Computed values

formula & space group & case & method & remark & ³³S A-tensor eigenvalue with the smallest absolute value [MHz] & principal component of A(³³S) with the second-largest magnitude [MHz] & ³³S principal hyperfine coupling constant of largest magnitude [MHz] \\
\hline
gallium monophosphide & - & defect pair of O substituting for P and S substituting for P, charge +1, spin 1/2, about Cs symmetry, nucleus: S with 4 Ga at 2.42 to 2.46 Å, part of the defect, 2.46 Å from the atom with the most spin & DFT-HSE06 & this charge is never the stable one; the isotropic part lacks core polarization & 22.2 & 22.7 & 34.9 \\
quartz (silicon(IV) oxide) & P3221 & defect pair of Hf substituting for Si and S substituting for O, charge +1, spin 1/2, about C1 symmetry, nucleus: S with 1 Si at 2.13 Å and 1 Hf at 2.74 Å, part of the defect and with the most spin & DFT-HSE06 & the isotropic part lacks core polarization & -63.3 & -65.0 & 188 \\